First-principles data

At the DFT-r2SCAN level, W4CuAgGa2 (space group Pm, no. 6) (biaxially strained by -1.5% in the (001) plane) shows a density of states within about 0.2 eV of the Fermi energy of 0.403 states/eV per atom, a strain energy E_s of 8.199 meV atom⁻¹ and a mean in-plane normal stress in the tension-positive convention of -5.669 GPa.
At the WC level, scandium monophosphide (space group Fm-3m, no. 225) (at the lattice parameters of GaP) shows a density of states within about 0.2 eV of the Fermi energy of 0.132 states/eV per atom.